DFT results

The H<sub>i</sub>-O<sub>i</sub> complex in m-ZrO<sub>2</sub> (charge 0, spin 1/2, about C1 symmetry, nucleus: Zr with 8 O at 2.06 to 2.31 Å, 2.2 Å from the atom with the most spin) was studied in DD-PBE0 on HSE06 geometries (remark: this charge is never the stable one), where its ⁹¹Zr quadrupole coupling constant C<sub>Q</sub> equals 20.2 MHz and its spin-up minus spin-down electron count in the atom's Voronoi cell equals -0.008 electrons. Within r2SCAN on r2SCAN+rVV10 geometries, an Al atom (in CH3Al; bonded to C, and to 4 Mo of the surface) of reacted AlHMe2 (split into CH3Al (on Mo), H (on Mo) and CH3 (on Mo)) on clean Mo(110) surface (surface coverage 0.89 nm⁻²) (remark: other products may be lower) is found to have a ground-state Bader charge of Al of 1.28 e, a final-state partial charge on Al from Bader analysis, including the charge of the core hole of 0.21 e and an adsorbate Bader electron gain in the core-hole state (overstates charge transfer) of 1.90. a single gas-phase pair of neutral Cr and As atoms (lowest-energy state found, μ > 0 for As(δ+) polarity) was studied in scalar-relativistic r2SCAN, where its electric dipole moment at an internuclear distance of 0.25 Å equals 0.82 D, its electric dipole moment at an internuclear distance of 0.3 Å equals 1.18 D, its electric dipole moment at an internuclear distance of 0.35 Å equals 0.90 D, its electric dipole moment at an internuclear distance of 0.4 Å equals -1.19 D, its electric dipole moment at an internuclear distance of 0.45 Å equals -1.34 D and its electric dipole moment at an internuclear distance of 0.5 Å equals -1.21 D. Within PBE0-D3(BJ)//ωB97X-D3(BJ), electron-impact polar dissociation of GaO gas to O⁻ + Ga⁺ (remark: not checked against measurements) is found to have a reaction threshold energy from thermochemistry at 0 K of 8.71 eV. Mn hopping between interstitial positions in w-AlN (path: the lowest for long-range travel within one plane, charge +2) was studied in DFT-HSE06 (remark: the supercell may bias an open shell's anisotropy; not checked against measurements), where its lowest eigenvalue of the saddle-point elastic dipole tensor relative to the orientation-averaged ground state (positive for lattice expansion) equals -1.7 eV, its middle eigenvalue of ΔP = P<sub>saddle</sub> − ⟨P<sub>ground</sub> state⟩, with ⟨ ⟩ the average over orientations (positive for lattice expansion) equals -1.6 eV and its ΔP<sub>max</sub>, largest principal elastic dipole of the transition state after subtracting the orientation-averaged ground-state dipole (positive for dilatation of the crystal) equals 10.1 eV. Within RPBE on r2SCAN geometries, vacancy-assisted Ge migration in Al<sub>3</sub>Sc [Pm-3m, no. 221] (on the Al sublattice, in a pair with one Al vacancy) (remark: not checked against measurements) is found to have an impurity–vacancy binding energy (positive if attractive) of 0.24 eV. Within DFT-r2SCAN, an In atom (neighbours O at 2.10, 2.10, 2.27 and 2.32 Å; nearest metal Zn at 2.84 Å; 1.92 Å from the defect) with the most spin in its sphere at an O vacancy (charge +1; the missing O was bonded to 1 In and 3 Zn; nearest metals Zn at 1.9 Å, In at 1.9 Å, Zn at 2.3 Å, Zn at 2.5 Å and Zn at 3.5 Å) in amorphous In-Ga-Zn-O (In:Ga:Zn = 1:1:2) (remark: not checked against measurements; a learned potential made the glass; this method's Ga and In couplings were 30 to 70% too small in two measured radicals; the isotropic part lacks core polarization; this form is never the stable one in HSE06) is found to have an isotropic hyperfine interaction with the indium-115 nucleus of 3289 MHz, a principal ¹¹⁵In hyperfine coupling constant of least magnitude of 3209 MHz, a ¹¹⁵In hyperfine coupling tensor principal component (intermediate in magnitude) of 3211 MHz and a principal value of A(¹¹⁵In) with the largest magnitude of 3447 MHz. a layer of adsorbed C<sub>6</sub>H<sub>6</sub> on Si-terminated C49 TiSi<sub>2</sub>(021) (lattice parameters a < c < b) (1.9 nm² of surface per periodic cell) was studied in r2SCAN+rVV10//rev-vdW-DF2 (remark: not checked against measurements; at best metastable in rev-vdW-DF2), where its mean adsorption energy per adsorbate at 2.6 per nm² (negative values mean binding) equals -0.44 eV. Within transition-state theory on optB88-vdW//r2SCAN+rVV10, the reaction Hf(NEtMe)4 → C12H31HfN4* + H* (by C-H scission, with the H going to the surface's N; Hf(NEtMe)4 = tetrakis(ethylmethylamido)hafnium) on clean (100) surface of TiN (1.16 nm² supercell, gas pressure 10 Pa) (remark: r2SCAN+rVV10 missed its lab check on sticking probabilities; crowded by its periodic images; with estimated vibrations) is found to have a log10 of the surface reaction rate constant relative to the adsorbed state, k in s⁻¹, T = 250 °C of 1.3. A C atom (in C4H10AlO4; bonded to 3 H and C; one of 2 alike) of the adsorbed product of the step O-AlMe(OiPr)* + O3 → O-Al(OiPr)(OOOMe)* (earlier: AlMe2(OiPr) monomer binds at O-H and loses Me as CH4) on SiO<sub>2</sub>(101) (α-cristobalite, single SiOH: 4.9 nm⁻²) (surface coverage 0.61 nm⁻²) was studied in r2SCAN ΔSCF on r2SCAN+rVV10 geometries (remark: not checked against measurements; the product may have lower forms), where its C 1s ΔBE relative to C bound to 3 H and C in gas-phase DMAI equals -0.25 eV, its initial-state part of the C 1s shift (relative to C bonded to 3 H and C in gaseous AlMe2(OiPr)) equals 0.44 eV and its final-state (screening) part of the C 1s shift (relative to C bonded to 3 H and C in gaseous AlMe2(OiPr)) equals -0.69 eV. a single gas-phase pair of neutral O and F atoms (different orbitals for different spins, lowest state found) was studied in scalar-relativistic r2SCAN (remark: the basis may hold a barely bound electron too tightly), where its net number of unpaired electrons at 0.7 Å equals 1. Within r2SCAN+rVV10//rev-vdW-DF2, the reaction WF* + H* → W* + HF* on W(110) (remark: this method puts whole depositions too far uphill) is found to have a reaction energy for separately adsorbed reactants and products of 2.46 eV.